Simulation summary

- AgAs2(001) [P2_1/c, monoclinic], 15.4 Å slab: r2SCAN electron affinity 4.77 eV
- CaMgSb2 [Pmmn], (100) surface, 10.9 Å film: vdW-DF-cx work function 3.82 eV
- Ga5N3Se3 [Pmm2]: OFR2 density of states within about 0.4 eV of the Fermi level 0.067 states/eV per atom
- Ti3AgCu4 [Pmm2, orthorhombic], neutral Ag vacancy defect, supercell size: 32 atoms, reference: pure elements: r2SCAN+SOC (remark: doubtful: it includes the strain energy of another functional's geometry) formation energy 1.03 eV
- Ba2Cu2Cd2S5 [C2/m], (100) surface, 13.2 Å film: HISS+SOC electron affinity 2.05 eV
- V3Mo5N8 [P-3m1, trigonal], As substituting for N (next to 3 Mo and 3 V), 1 in every 16 substituted: PBEsol substitution energy 4.04 eV
- Pb2PdCl6(001) [P2_1/c, monoclinic], 16.1 Å slab: r2SCAN surface energy 0.18 J/m²
- Sc6S2Se [C2/m, monoclinic]: r2SCAN density of states within about 0.4 eV of the Fermi level 0.882 states/eV per atom
- YTa2N4 [Cmcm, orthorhombic], neutral C in an interstitial position, simulation box of 42 atoms: r2SCAN density of states within about 0.4 eV of the Fermi level 0.022 states/eV per atom
- MgPrGa(10-10) [P-62m, hexagonal], 6.4 Å slab: PBEsol density of states within about 0.2 eV of the Fermi level 2.893 states/eV per atom, largest spin moment on one atom 2.323 μB
- LiNbO3-type zinc metastannate [R3c, rhombohedral], Na substituting for Sn, x_Na = 12.5%: PBEsol net spin moment of the cell 3 μB, largest spin moment on one atom 0.212 μB
- ordered Mg0.125Cd0.25Zn0.625O [Pm, monoclinic], neutral O vacancy defect (site 2 of 8), supercell size: 32 atoms, reference: pure elements: SevenNet-l3i5 (machine-learned potential) formation energy 3.99 eV